First-principles data

Formula, Symmetry, Theory, Bulk modulus [GPa]
Ba2Au2In3, C2/m, DFT (r2SCAN), 45
La2Cu2As3O, P2_1/m, DFT (r2SCAN), 83
Fe3(AsO4)2(O2)4, P1, r²SCAN+U, 42
MoPt9In2, P4/mmm, DFT (r2SCAN), 234
Ca2Au3Al5, Cmc2_1, DFT (r2SCAN), 87
La6BiP2Se3, C2/m, r²SCAN+rVV10, 70
MgHf3N4, Pm-3m, DFT (r2SCAN), 260
Nb2CrMn5B2, P4/mbm, DFT (r2SCAN), 132